According to GAM, CuAuAl₂O₄ (P6̄m2) (1:1 superlattice) has a Θ_D (elastic) of 466.3 K. According to GGA-PBEsol, AuCuS (Cmcm) has a Θ_D (elastic) of 197.3 K. At the GGA-PBEsol level, Be₃Mg₃S₅Te (P3m1) shows a Θ_D (elastic) of 378.2 K. According to GGA-PBEsol, HfIrPtAu (Pmmm) has a Θ_D (elastic) of 316.9 K. According to GGA-PBEsol, hcp Sc (P6₃/mmc) has a Θ_D (elastic) of 380.3 K. When it is measured, the Debye temperature is 352 K (low-temperature limit). At the PET-OMat-S (machine-learned potential) level, Rh₃Pd₃Zn₃In₂Ga (Cmm2) shows a Θ_D (elastic) of 279.6 K. At the GGA-PBEsol level, Mg4SSeTe2 (Cm) shows a Θ_D (elastic) of 221.0 K. At the GGA-PBEsol level, KTlPb2Br6 (R3) shows a Θ_D (elastic) of 98.67 K.